First-principles data

formula  symmetry  method  remark  net moment [μB per atom]
La2PaO3Te2  P4/nmm  r²SCAN  the magnetic order is undecided  0.12